r²SCAN+rVV10 gives amorphous B0.68Ge0.16Si0.16O1.66 (remark: a learned potential made the glass) a mean Born charge (B) of 2.25 e, a mean Born charge (Ge) of 3.18 e, a mean Born charge (O) of -1.55 e and a mean Born charge (Si) of 3.29 e.